## CoSi2 (space group Fm-3m), fluorite-type structure, under a constant hydrostatic tension of 2 GPa, in tension along [111], other stresses relaxed, stress and strain counted from the hydrostatic state
r²SCAN results
remark: the structure may change to another form before the highest stress
true axial stress σt under 22.5% tensile strain: 31.2 GPa

## LiNbO3 (space group R3c), LiNbO3-type structure, in uniaxial strain normal to (11-20), lateral lattice held
PBEsol results
true axial stress σt under 1.2% tensile strain: 2.29 GPa
true axial stress σt under 3% tensile strain: 5.36 GPa
true axial stress σt under 6% tensile strain: 9.09 GPa
true axial stress σt under 7.5% tensile strain: 9.67 GPa
true axial stress σt under 8% tensile strain: 9.57 GPa
true axial stress σt under 9% tensile strain: 9.52 GPa

## silicon (space group Fd3̄m), periodically ordered alloy containing 1 C_Si per 16 Si lattice sites, cell formula Si₁₅C, SG F4̄3m, charge 0, tensile axis [111], other σij = 0
PBEsol results
true axial stress σt under 1% tensile strain: 1.71 GPa
true axial stress σt under 2.5% tensile strain: 4.30 GPa
true axial stress σt under 5% tensile strain: 8.46 GPa
true axial stress σt under 7.5% tensile strain: 12.1 GPa
true axial stress σt under 10% tensile strain: 14.6 GPa
true axial stress σt under 11.2% tensile strain: 15.0 GPa

## carbon (space group Fd3̄m), relaxed [111] tensile loading at a fixed hydrostatic pressure of 8 GPa, with the pressurized crystal as the stress and strain reference
PBEsol results
true axial stress σt under 13.7% tensile strain: 97.2 GPa
true axial stress σt under 15% tensile strain: 96.2 GPa

## molybdenum phosphide (space group P6̄m2), WC-type crystal, [101̄0] tensile test, cell otherwise free to relax
r²SCAN results
true axial stress σt under 15% tensile strain: 30.9 GPa
true axial stress σt under 17.5% tensile strain: 32.6 GPa
true axial stress σt under 18.4% tensile strain: 32.8 GPa
true axial stress σt under 20% tensile strain: 32.5 GPa
true axial stress σt under 22.5% tensile strain: 30.1 GPa

## tungsten (space group Im3̄m), uniaxial strain ⊥ (100), zero transverse strain
PBEsol results
remark: past the first instability in r2SCAN
true axial stress σt under 36% tensile strain: 53.0 GPa

## indium (space group I4/mmm), body-centred tetragonal structure, in tension along [001], other stresses relaxed
PBEsol results
remark: in r2SCAN the structure is unstable, or nearly so, even before it's strained
true axial stress σt under 1% tensile strain: 0.11 GPa
true axial stress σt under 2.5% tensile strain: 0.34 GPa
true axial stress σt under 5% tensile strain: 0.84 GPa
true axial stress σt under 7.5% tensile strain: 1.39 GPa
true axial stress σt under 10% tensile strain: 1.98 GPa
true axial stress σt under 12.5% tensile strain: 2.59 GPa

## Al2O3 (space group R-3c), corundum-type structure, in tension along [10-10], other stresses relaxed
RPBE results
true axial stress σt under 11.2% tensile strain: 21.8 GPa
true axial stress σt under 12.5% tensile strain: 20.6 GPa

## silica (space group P3₁21), α-quartz type, under purely uniaxial tensile stress along [0001]
r²SCAN results
remark: past the peak, where the crystal may have given way; past the first instability in r2SCAN
true axial stress σt under 48.8% tensile strain: 75.6 GPa

## Ir (space group Fm-3m), under a constant hydrostatic pressure of 8 GPa, in tension along [100], other stresses relaxed, stress and strain counted from the hydrostatic state
r²SCAN results
remark: past the first instability in r2SCAN
true axial stress σt under 12.5% tensile strain: 48.3 GPa
true axial stress σt under 15% tensile strain: 52.3 GPa
true axial stress σt under 17.5% tensile strain: 54.9 GPa
true axial stress σt under 20% tensile strain: 56.4 GPa
true axial stress σt under 22.5% tensile strain: 56.9 GPa
true axial stress σt under 25% tensile strain: 57.2 GPa

## ruthenium (space group P6₃/mmc), tensile axis ∥ [0001], all other σij = 0
PBEsol results
remark: past the first instability in r2SCAN
true axial stress σt under 7.5% tensile strain: 37.0 GPa
true axial stress σt under 10% tensile strain: 45.3 GPa
true axial stress σt under 12.5% tensile strain: 51.2 GPa
true axial stress σt under 15% tensile strain: 54.2 GPa
true axial stress σt under 17.5% tensile strain: 54.9 GPa
true axial stress σt under 20% tensile strain: 54.5 GPa

## gallium nitride (space group P6₃mc), periodically ordered alloy containing 1 Al_Ga per 2 Ga lattice sites, WZ structure, P3m1 GaAlN₂ cell, charge state q = 0, Al substituted on whole (0001) planes, tension ∥ [0001], other σij = 0
r²SCAN results
true axial stress σt under 1% tensile strain: 3.65 GPa
true axial stress σt under 2.5% tensile strain: 9.24 GPa
true axial stress σt under 5% tensile strain: 18.2 GPa
true axial stress σt under 7.5% tensile strain: 26.3 GPa
true axial stress σt under 10% tensile strain: 32.9 GPa
true axial stress σt under 12.5% tensile strain: 37.2 GPa

## aluminum nitride (space group P6₃mc), hexagonal wurtzite, hydrostatic pressure held at 4 GPa, stretched along [21̄1̄0], other stresses kept at their hydrostatic values, stress and strain zeroed after pressurization
r²SCAN results
true axial stress σt under 1% tensile strain: 3.47 GPa
true axial stress σt under 2.5% tensile strain: 8.35 GPa
true axial stress σt under 5% tensile strain: 15.7 GPa
true axial stress σt under 7.5% tensile strain: 22.0 GPa
true axial stress σt under 10% tensile strain: 27.5 GPa
true axial stress σt under 12.5% tensile strain: 31.9 GPa

## Mo (space group Im-3m), under a constant hydrostatic tension of 2 GPa, in tension along [100], other stresses relaxed, stress and strain counted from the hydrostatic state
r²SCAN results
true axial stress σt under 1% tensile strain: 3.88 GPa
true axial stress σt under 2.5% tensile strain: 9.39 GPa
true axial stress σt under 5% tensile strain: 17.6 GPa
true axial stress σt under 7.5% tensile strain: 24.2 GPa
true axial stress σt under 10% tensile strain: 28.7 GPa
true axial stress σt under 12.5% tensile strain: 31.0 GPa

## WSi2 (space group I4/mmm), C11b structure, under a constant hydrostatic pressure of 8 GPa, in tension along [100], other stresses relaxed, stress and strain counted from the hydrostatic state
PBEsol results
true axial stress σt under 1% tensile strain: 4.25 GPa
true axial stress σt under 2.5% tensile strain: 10.2 GPa
true axial stress σt under 5% tensile strain: 19.0 GPa
true axial stress σt under 7.5% tensile strain: 26.5 GPa
true axial stress σt under 10% tensile strain: 32.9 GPa
true axial stress σt under 12.5% tensile strain: 38.1 GPa

## calcium fluoride (space group Fm3̄m), C1 (fluorite) structure, fully relaxed tensile deformation in the [110] direction
PBEsol results
remark: past the first instability in r2SCAN
true axial stress σt under 12.5% tensile strain: 9.07 GPa
true axial stress σt under 15% tensile strain: 10.0 GPa
true axial stress σt under 17.5% tensile strain: 10.8 GPa
true axial stress σt under 20% tensile strain: 11.2 GPa
true axial stress σt under 22.5% tensile strain: 11.5 GPa
true axial stress σt under 25% tensile strain: 11.6 GPa

## gallium arsenide (space group F4̄3m), periodically ordered alloy containing 1 Be_Ga per 8 Ga lattice sites, cell formula Ga₇BeAs₈, SG F4̄3m, charge 0, tensile axis [111], other σij = 0
RPBE results
true axial stress σt under 15% tensile strain: 9.03 GPa

## germanium (space group Fd3̄m), relaxed [111] tensile loading at a fixed hydrostatic pressure of 8 GPa, with the pressurized crystal as the stress and strain reference
PBEsol results
true axial stress σt under 1% tensile strain: 1.68 GPa
true axial stress σt under 2.5% tensile strain: 4.19 GPa
true axial stress σt under 5% tensile strain: 8.06 GPa
true axial stress σt under 7.5% tensile strain: 11.6 GPa
true axial stress σt under 10% tensile strain: 14.6 GPa
true axial stress σt under 12.5% tensile strain: 16.9 GPa

## titanium nitride (space group Fm3̄m), relaxed [111] tensile loading at a fixed hydrostatic pressure of −2 GPa, stress and strain measured from equilibrium at that pressure
PBEsol results
remark: past the first instability in r2SCAN
true axial stress σt under 45% tensile strain: 105.9 GPa
true axial stress σt under 47.5% tensile strain: 104.0 GPa

## silicon carbide (space group F4̄3m), tensile axis ∥ [100], all other σij = 0
RPBE results
true axial stress σt under 30% tensile strain: 84.7 GPa
true axial stress σt under 32.5% tensile strain: 86.1 GPa
true axial stress σt under 35% tensile strain: 85.7 GPa
true axial stress σt under 37.5% tensile strain: 84.1 GPa
true axial stress σt under 40% tensile strain: 81.2 GPa

## hafnium oxide (space group P2₁/c), baddeleyite-type, a < b < c setting, β = 100°, fully relaxed uniaxial tension in the [101̄] direction
r²SCAN results
true axial stress σt under 1% tensile strain: 1.64 GPa
true axial stress σt under 2.5% tensile strain: 4.32 GPa
true axial stress σt under 5% tensile strain: 9.10 GPa
true axial stress σt under 7.5% tensile strain: 13.8 GPa
true axial stress σt under 8.8% tensile strain: 16.0 GPa
true axial stress σt under 10% tensile strain: 17.3 GPa

## indium arsenide (space group F4̄3m), tensile axis ∥ [111], all other σij = 0
r²SCAN results
true axial stress σt under 15% tensile strain: 10.3 GPa
true axial stress σt under 16.4% tensile strain: 10.4 GPa
true axial stress σt under 17.5% tensile strain: 10.4 GPa
true axial stress σt under 18.8% tensile strain: 10.1 GPa
true axial stress σt under 20% tensile strain: 9.56 GPa

## aluminum (space group Fm3̄m), uniaxial strain ⊥ (100), zero transverse strain
r²SCAN results
remark: past the first instability in r2SCAN
true axial stress σt under 24% tensile strain: 14.5 GPa
true axial stress σt under 27% tensile strain: 14.8 GPa
true axial stress σt under 30% tensile strain: 14.9 GPa
true axial stress σt under 33% tensile strain: 14.8 GPa
true axial stress σt under 36% tensile strain: 14.5 GPa

## Si3N4 (space group P63/m), β-Si3N4-type structure, in tension along [10-11], other stresses relaxed
r²SCAN results
true axial stress σt under 15% tensile strain: 48.8 GPa
true axial stress σt under 17.5% tensile strain: 55.2 GPa
true axial stress σt under 20% tensile strain: 60.3 GPa
true axial stress σt under 22.5% tensile strain: 63.9 GPa
true axial stress σt under 24% tensile strain: 64.3 GPa
true axial stress σt under 25% tensile strain: 64.1 GPa